Calculated properties

compound	symmetry	system	functional	remark	theoretical electronic band gap [eV]
rhombohedral Al2MnO6Ti	R3	-	evGW0@r2SCAN	not the ground state	4.05
rhombohedral ordered K0.5Na0.5SrCl3	R3	uniaxial [11-20] strain of +0.75%	HSE06	-	6.65
trigonal Al3O2Sc9	P-3m1	uniaxial [11-20] strain of -3.6%	r2SCAN	-	0.00
hexagonal AuCdP	P6_3/mmc	using the CaAuP cell parameters	SCAN	-	0.00
monoclinic ordered WTe1.75S0.25	Pm	(001) in-plane biaxial strain of -1.5%	HSEsol	-	0.00
trigonal Al2CuNi3	P3m1	(11-20) in-plane biaxial strain of -2.4%	HISS	-	0.00
ClTeY	-	2D form, using the BiTeCl cell parameters	HSE06	-	2.85
Pb3HgS3Se	R3m	-	TASK	-	1.00
rhombohedral GaHf2Mn3	R-3m	-	PBEsol+DMFT	-	0.00
CuGa2SbS2	I-4m2	on the lattice of CuGa2AsS2	HSE06	-	0.53
tetragonal ordered Hf0.5Ti0.5SiO4	I-4m2	using the HfSnSi2O8 cell parameters	HSE06	-	3.98
monoclinic ordered MgCu2Si0.5Ge0.5S3Se	Cm	at 20 gigapascals	HSE06	-	1.91
cubic ordered Zr0.5Ti0.5Ir3	Fm-3m	uniaxial [001] strain of +1.6%	PBEsol+DMFT	-	0.00
rhombohedral CSi8Sn	R3m	uniaxial [11-20] strain of -0.8%	r2SCAN	-	0.00
tetragonal LaPtRhSi2	P4/nmm	-	HSE03	-	0.00
trigonal Mn3NbZn8	P3m1	-	PBEsol+DMFT	-	0.00